DFT results

## Ga3Cd (P4/mmm), constrained to the MgGa3 lattice
r2SCAN meta-GGA results
mean distance to the nearest neighbour: 2.922 Å
mean distance from the Cd site to its 12 nearest neighbours: 2.926 Å

## ordered In0.8Ga0.2P0.6As0.4 (R3m), [11-20] axis strained by +3%, remaining dimensions unchanged
r2SCAN meta-GGA results
mean distance to the nearest neighbour: 2.545 Å
shortest distance from Ga to its first shell of neighbours: 2.461 Å
longest distance from Ga to its first shell of neighbours: 2.554 Å

## ordered Cd0.5Zn0.5O (I41/amd), constrained to the MgZnO2 lattice
r2SCAN meta-GGA results
mean distance to the nearest neighbour: 2.000 Å
mean distance from the Cd site to its 6 nearest neighbours: 2.180 Å

## CuAu-I-type MnPt, [001] axis strained by +1.6%, remaining dimensions unchanged
r2SCAN meta-GGA results
mean distance to the nearest neighbour: 2.737 Å
shortest distance from Pt to its first shell of neighbours: 2.737 Å
longest distance from Pt to its first shell of neighbours: 2.841 Å

## K2LiAlH6 (Fm-3m), +1.6% biaxial strain in the (001) plane, other dimensions held
r2SCAN meta-GGA results
mean distance to the nearest neighbour: 2.013 Å
shortest distance from Li to its first shell of neighbours: 2.108 Å
longest distance from Li to its first shell of neighbours: 2.167 Å

## Ti2NbTe2 (I4/mmm), on the lattice of Hf2NbTe2
rVV10 results
mean distance to the nearest neighbour: 2.915 Å
mean distance from the Ti site to its 9 nearest neighbours: 2.986 Å

## CdSiN2 (I-42d), -2.25% biaxial strain in the (001) plane, other dimensions held
r2SCAN meta-GGA results
mean distance to the nearest neighbour: 1.854 Å
shortest distance from N to its first shell of neighbours: 1.725 Å
longest distance from N to its first shell of neighbours: 1.725 Å

## L12 Rh3Ta, [110] axis strained by -3.6%, remaining dimensions unchanged
r2SCAN meta-GGA results
mean distance to the nearest neighbour: 2.634 Å
shortest distance from Rh to its first shell of neighbours: 2.634 Å
longest distance from Rh to its first shell of neighbours: 2.732 Å

## MoNi (P4/nmm), on the lattice of TaNi
r2SCAN meta-GGA results
mean distance to the nearest neighbour: 2.613 Å
mean distance from the Mo site to its 14 nearest neighbours: 2.847 Å

## Al3Co4Ge (P4/mmm), ε_biax = -3% in the (001) plane, all other strains zero
DFT (PBEsol) results
mean distance to the nearest neighbour: 2.390 Å
shortest distance from Co to its first shell of neighbours: 2.383 Å
longest distance from Co to its first shell of neighbours: 2.873 Å

## Zr2InN (P63/mmc), +2% biaxial strain in the (11-20) plane, other dimensions held
r2SCAN meta-GGA results
mean distance to the nearest neighbour: 2.511 Å
shortest distance from Zr to its first shell of neighbours: 2.286 Å
longest distance from Zr to its first shell of neighbours: 2.312 Å

## Fe3Ti2P2 (R3m), constrained to the Ti2Ru3P2 lattice
HSE06 hybrid DFT results
mean distance to the nearest neighbour: 2.487 Å
mean distance from the Fe site to its first shell of neighbours: 2.627 Å

## ordered TiS1.25Te0.75 (P3m1), constrained to the Sn4S5Te3 lattice
rVV10 results
mean distance to the nearest neighbour: 2.641 Å
mean distance from the Ti site to its 6 nearest neighbours: 2.661 Å

## CuSnAsSe (R3m), on the lattice of CuGeAsSe
r2SCAN meta-GGA results
mean distance to the nearest neighbour: 2.367 Å
mean distance from the Sn site to its 4 nearest neighbours: 2.546 Å

## ScB4N5 (I-4m2), constrained to the AlB4N5 lattice
r2SCAN meta-GGA results
mean distance to the nearest neighbour: 1.600 Å
mean distance from the Sc site to its 4 nearest neighbours: 1.952 Å

## Al2CuTi (Imm2), constrained to the CoCuAl2 lattice
DFT (PBEsol) results
mean distance to the nearest neighbour: 2.482 Å
mean distance from the Ti site to its 12 nearest neighbours: 2.591 Å

## Hg4ZnS5 (I-4m2), on the lattice of Cd4ZnS5
r2SCAN meta-GGA results
mean distance to the nearest neighbour: 2.486 Å
mean distance from the Hg site to its 4 nearest neighbours: 2.542 Å

## ZnPbCdMgSe4 (I-4), [110] axis strained by +2%, remaining dimensions unchanged
r2SCAN meta-GGA results
mean distance to the nearest neighbour: 2.578 Å
shortest distance from Se to its first shell of neighbours: 2.475 Å
longest distance from Se to its first shell of neighbours: 2.970 Å

## Ti2LaSi2N (I4/mmm), constrained to the LaRu2Si2N lattice
r2SCAN meta-GGA results
mean distance to the nearest neighbour: 2.091 Å
mean distance from the Ti site to its 4 nearest neighbours: 2.395 Å

## monoclinic Ga2S3 (Cc), +1.2% biaxial strain in the (001) plane
r2SCAN meta-GGA results
remark: doubtful: two programs disagree under PBEsol
mean distance to the nearest neighbour: 2.250 Å
shortest distance from Ga to its first shell of neighbours: 2.206 Å

## Cu2WNbTa2 (Cmmm), constrained to the Ta2NbWRu2 lattice
r2SCAN meta-GGA results
mean distance to the nearest neighbour: 2.743 Å
mean distance from the Cu site to its 14 nearest neighbours: 2.937 Å

## BaAuInGa2 (Imm2), on the lattice of BaZnInGa2
r2SCAN meta-GGA results
mean distance to the nearest neighbour: 2.826 Å
mean distance from the Au site to its 5 nearest neighbours: 2.710 Å

## AlHf2C MAX phase, constrained to the Hf2GaC lattice
r2SCAN meta-GGA results
mean distance to the nearest neighbour: 2.429 Å
mean distance from the Al site to its 12 nearest neighbours: 3.110 Å

## GaAgCd2Te4 (I-42m), constrained to the Mg2AgGaTe4 lattice
r2SCAN meta-GGA results
mean distance to the nearest neighbour: 2.692 Å
mean distance from the Cd site to its 4 nearest neighbours: 2.811 Å